First-principles data

formula; space group; method; remark; formation energy [eV per atom]
HfCr4Al3; P4/mmm, No. 123; DFT-HSE06; doubtful: it relaxed to a cell whose proportions differ from the given one's by over 8%; -0.04